{"formula": "rock-salt hafnium carbide", "sg": "Fm-3m, No. 225", "xc": "r2SCAN", "root mean square Fermi velocity [10⁵ m/s]": 7.65, "ħω_p,a [eV]": 3.74, "b-axis plasma frequency [eV]": 3.74, "intraband plasma frequency for c-axis polarisation [eV]": 3.74}
{"formula": "PbTi3", "sg": "P63/mmc, No. 194", "xc": "r2SCAN", "root mean square Fermi velocity [10⁵ m/s]": 2.19, "ħω_p,a [eV]": 1.92, "b-axis plasma frequency [eV]": 1.92, "intraband plasma frequency for c-axis polarisation [eV]": 2.69}
{"formula": "AgBiPd2", "sg": "Fm-3m, No. 225", "xc": "r2SCAN", "root mean square Fermi velocity [10⁵ m/s]": 8.43, "ħω_p,a [eV]": 5.92, "b-axis plasma frequency [eV]": 5.92, "intraband plasma frequency for c-axis polarisation [eV]": 5.92}
{"formula": "Hf7N8", "sg": "P-1, No. 2", "xc": "r2SCAN", "root mean square Fermi velocity [10⁵ m/s]": 7.37, "ħω_p,a [eV]": 4.72, "b-axis plasma frequency [eV]": 4.31, "intraband plasma frequency for c-axis polarisation [eV]": 5.31}